| Formula | Space group | Method | Largest spin moment on one atom [μB] |
|---|---|---|---|
| rhombohedral barium nickel oxide (Ba6Ni5O15) | R32, No. 155 | PBEsol | 1.504 |